First-principles data

* tetragonal GeO2, point defect K_Ge: DFT-HSE06 K–O nearest-neighbour bond length for charge -3 2.18 Å, distance of the K atom from the lattice site, charge -3 0.29 Å